First-principles data

When cubic perovskite BaMoO3 (Pm-3m) (reaction: uptake_O2) is calculated with the RPA on a reaction (on r2SCAN's orbitals), the energy given off on taking up O2 by the RPA is 6.16 eV per molecule.
We ran the RPA on a reaction (on r2SCAN's orbitals) on defect chalcopyrite HgGa₂Se₄ (I-4, tetragonal) (reaction: uptake_O2) and found that its energy given off on taking up O2 by the RPA is 4.60 eV per molecule.